First-principles data

[DFT-r2SCAN] Cu2HgGeSe2S2 (C2, no. 5): volume = 21.5 Å³/atom
[DFT-r2SCAN] NbCoRu (C2/m, no. 12): quadrupole coupling size (Co) = 29.2 MHz, highest NQR line (Co) = 5.75 MHz
[DFT-r2SCAN] Sr4SnO6 (R-3c, no. 167): field gradient Vzz (Sn) = -1.06 ×10²¹ V/m², field gradient's asymmetry (Sn) = 0.00, field gradient Vzz (O) = 5.60 ×10²¹ V/m², field gradient's asymmetry (O) = 0.33, quadrupole coupling size (O) = 3.46 MHz, highest NQR line (O) = 1.02 MHz
[DFT-r2SCAN] PtAuZn4 (C2/m, no. 12): reflectance (450 nm) = 71 %, reflectance (550 nm) = 77 %, reflectance (633 nm) = 76 %, reflectance (650 nm) = 77 %
[DFT-r2SCAN] Y4AsSe3 (I4/mmm, no. 139): volume = 24.1 Å³/atom
[r2SCAN+rVV10] C22H24O8 (P-1): electron density of states mass = 5.8 m_e, effective density of conduction states at 300 K = 3.5e+20 per cm³, distance to the next conduction band = 0.22 eV, hole mass = 6.8 m_e, hole density of states mass = 8.5 m_e, effective density of valence states at 300 K = 6.2e+20 per cm³
[r2SCAN+rVV10] C20H28Cu3N4O16 (P-1, no. 2): mean Bader basin volume (N) = 12.7 Å³, mean Bader basin volume (H) = 4.5 Å³, mean Bader basin volume (Cu) = 9.5 Å³, mean Bader basin volume (C) = 8.4 Å³, mean Bader basin volume (O) = 16.9 Å³
[DFT-r2SCAN] BaAu2Sn (R-3m): field gradient Vzz (Ba) = -6.11 ×10²¹ V/m², field gradient's asymmetry (Ba) = 0.00, quadrupole coupling size (Ba) = 34.9 MHz, highest NQR line (Ba) = 17.4 MHz, field gradient Vzz (Sn) = -6.89 ×10²¹ V/m², field gradient's asymmetry (Sn) = 0.00